DFT results

1. ruthenium metal (space group P6_3/mmc), off-center substitutional Cl on the Ru site, 96-site supercell: r²SCAN intermediate eigenvalue of the elastic dipole tensor 8.0 eV, greatest principal value of the double-force tensor 11.4 eV